Computed values

According to r²SCAN, Cu2ZnSiTe2Se2 [No. 5] has a vibrational free energy F_vib at T = 50 K of 28 meV atom⁻¹, a vibrational free energy F_vib at T = 100 K of 23 meV atom⁻¹, a vibrational free energy F_vib at T = 200 K of 1 meV atom⁻¹, a vibrational free energy F_vib at T = 298 K of -32 meV atom⁻¹, a vibrational free energy F_vib at T = 600 K of -176 meV atom⁻¹ and a vibrational free energy F_vib at T = 1000 K of -427 meV atom⁻¹.